With vdW-DF2, we obtain for Mn$_{2}$CoAl (F$\bar{4}$3m, no. 216) an enthalpy of formation of -0.18 eV atom⁻¹.
Calculations on BaAg$_{2}$Te$_{2}$ (Pnma, no. 62) with DFT-r2SCAN (remark: doubtful: it includes the strain energy of another functional's geometry) yield an enthalpy of formation of -0.92 eV atom⁻¹.
Calculations on PdAu$_{5}$Cu$_{4}$ (Cmmm, no. 65) with r2SCAN+D3(BJ) yield an enthalpy of formation of -0.09 eV atom⁻¹.
With vdW-DF2, we obtain for BaSrSn$_{4}$O$_{6}$ (Amm2, no. 38) an enthalpy of formation of -2.11 eV atom⁻¹.